{"formula": "gaseous Ag(C2H4)", "case": "name: (ethylene)silver", "xc": "binary-encounter-Bethe (BEB) theory on G0W0 levels//ωB97X-D3(BJ)", "remark": "not checked against measurements", "peak total electron-impact ionization cross section [Å²]": 12.1, "electron energy at the peak of the ionization cross section [eV]": 72}
{"formula": "gaseous BCl2(NEt2)", "case": "name: dichloro(diethylamino)borane", "xc": "binary-encounter-Bethe (BEB) theory on G0W0 levels//ωB97X-D3(BJ)", "remark": "this method missed its lab check", "peak total electron-impact ionization cross section [Å²]": 22.2}
{"formula": "gaseous MoH(CO)4", "case": "name: tetracarbonylhydridomolybdenum", "xc": "binary-encounter-Bethe (BEB) theory on G0W0 levels//ωB97X-D3(BJ)", "remark": "not checked against measurements", "peak total electron-impact ionization cross section [Å²]": 18.7, "electron energy at the peak of the ionization cross section [eV]": 84}
{"formula": "gaseous TeEtF", "case": "name: ethylfluorotellurium", "xc": "binary-encounter-Bethe (BEB) theory on Hartree-Fock orbitals with an ωB97M-V threshold", "remark": "this method missed its lab check", "peak total electron-impact ionization cross section [Å²]": 10.9}
{"formula": "gaseous SeMe(NEt2)", "case": "name: (diethylamido)(methyl)selenium", "xc": "binary-encounter-Bethe (BEB) theory on Hartree-Fock orbitals with an ωB97M-V threshold", "remark": "this method missed its lab check", "peak total electron-impact ionization cross section [Å²]": 20.0}
{"formula": "gaseous Cr(CO)5(OH2)", "case": "name: aquapentacarbonylchromium", "xc": "binary-encounter-Bethe (BEB) theory on G0W0 levels//ωB97X-D3(BJ)", "remark": "not checked against measurements", "peak total electron-impact ionization cross section [Å²]": 22.5, "electron energy at the peak of the ionization cross section [eV]": 92}
{"formula": "gaseous B(NMe2)2", "case": "name: bis(dimethylamido)boron", "xc": "binary-encounter-Bethe (BEB) theory on Hartree-Fock orbitals with an ωB97M-V threshold", "remark": "this method missed its lab check", "peak total electron-impact ionization cross section [Å²]": 17.3}
{"formula": "gaseous InCl3(OMe2)", "case": "name: trichloro(dimethyl ether)indium", "xc": "binary-encounter-Bethe (BEB) theory on G0W0 levels//ωB97X-D3(BJ)", "remark": "this method missed its lab check", "peak total electron-impact ionization cross section [Å²]": 21.5}